## TiNiAl2 in P3m1
PBEsol results
density of states within about 0.4 eV of the Fermi level: 0.674 states/eV per atom